Calculated properties

- homogeneous gas reaction in which RuH₃Cl and SiH₄ swap ligands to yield RuH₄ and SiH₃Cl: ωB97X-D3(BJ) (remark: a species has a lower, rearranged form; a species is a high-lying singlet, not what would really form) internuclear separation of the reacting Ru–Cl bond in the first reactant 2.20 Å, Ru–Cl Mayer bond order in the first reactant (reacting bond) 1.07, first reactant's Hirshfeld charge on ruthenium 0.36 e
- the transition state of the gas-phase protolysis RuCl4 + HN(CH3)2 → Ru(N(CH3)2)Cl3 + HCl, singlet path: ωB97X-D3(BJ) interatomic distance R(Ru-Cl) of the cleaving bond 2.65 Å, Mayer bond order of the breaking Ru–Cl bond 0.41, interatomic distance R(H-N) of the cleaving bond 1.69 Å, Mayer bond order of the breaking H–N bond 0.10, length of the forming Ru–N bond 1.92 Å, Mayer bond order of the incipient Ru···N bond 0.94